Computed values

[HSE06] Sc3Sn3Si2 (space group P-62m): electronic density of states near the Fermi level (within about 0.4 eV) = 0.435 states/eV per atom
[r2SCAN] Cr3Si-type Ti3Pt, lead incorporated on the titanium sublattice (PbTi), 1-in-24 replacement: electronic density of states near the Fermi level (within about 0.4 eV) = 1.080 states/eV per atom